Simulation summary

Crystal & Case & Functional & Remark & Shortest bond length C-C [Å] & Longest bond length C-C [Å] & Shortest bond length C-W (to the surface) [Å] & Longest bond length C-W (to the surface) [Å] & Height above the adsorbate-free surface's top heavy atom [Å] \\
\hline
clean W(110) & C atom (in C4F3; bonded to 2 C, and to 3 W of the surface) of reacted hexafluorobutadiene (split into 3 × F (on W) and C4F3 (on W)), coverage 0.88 per nm² & r2SCAN+rVV10 & other products may be lower & 1.44 & 1.46 & 2.16 & 2.28 & 1.4 \\